Crystal; Space group; Case; Theory; Electron band mass [m_e]
orthorhombic GeTeO4; Cmmm; at 15 gigapascals; DFT-PBE; 0.83